DFT results

Compound, Symmetry, Method, Result
Ca₂Ir₅Si₄, "Fmmm, orthorhombic", r²SCAN, elastic constant (C66) 58.2 GPa
FeSi₂, "C2/m, monoclinic", r²SCAN, elastic constant (C22) 240 GPa
V₁₂Si₃P, "Pmmm, orthorhombic", r²SCAN, elastic constant (C11) 350 GPa; elastic constant (C12) 138 GPa; elastic constant (C13) 138 GPa; elastic constant (C22) 352 GPa; elastic constant (C23) 138 GPa; elastic constant (C33) 355 GPa
Ag₂CuTeSe₄, "I-4, tetragonal", r²SCAN+rVV10, elastic constant (C16) 3.1 GPa